First-principles data

r2SCAN meta-GGA gives polar orthorhombic (Pca21) ZrO2 with La on 3.12% of the cation sites and F on 1.56% of the anion sites (stress-free, one quasi-random Zr31LaO63F cell, uniform polarization reversal through the tetragonal structure) (remark: the same calculation in r2SCAN+rVV10 missed its lab check; real films switch at far lower fields) an Ec,int from the path's maximum slope, forward direction of 9.4 MV/cm and a theoretical intrinsic coercivity from the steepest slope of the polarization-reversal path, backward of 9.4 MV/cm. r²SCAN+rVV10 with HSE06 band edges gives an arsenic interstitial defect in tungstenite (tungsten disulfide) (space group P6₃/mmc) (chemical potentials referenced to the elemental phases) (remark: a lower state may be missing; not checked against measurements) a defect formation energy at mid-gap of 4.78 eV and a most stable charge state with the Fermi level at midgap of -1 e. optB88-vdW//rev-vdW-DF2 gives an adlayer of CN on Mo/Si-terminated tetragonal MoSi2(110) (1.25 nm² cell) (remark: not checked against measurements) a mean energy of formation per adspecies at a surface density of 0.8 nm⁻², relative to CH₄(g), NH₃(g) and H₂(g) of 2.15 eV, a mean energy of formation per adspecies at a surface density of 2.4 nm⁻², relative to CH₄(g), NH₃(g) and H₂(g) of 2.23 eV, a mean energy of formation per adspecies at a surface density of 5.6 nm⁻², relative to CH₄(g), NH₃(g) and H₂(g) of 2.37 eV and a mean energy of formation per adspecies at a surface density of 6.4 nm⁻², relative to CH₄(g), NH₃(g) and H₂(g) of 2.41 eV. DD-r²SCAN gives interstitial Co in monoclinic HfO2 (space group P21/c) (net spin 2 μB at charge +1 and 1 μB at charge 0, in a metastable form at charge +1) (remark: the host also self-traps holes; such values missed their lab check) an emission FWHM at 0 K for hole capture in charge state 0 of 0.49 eV.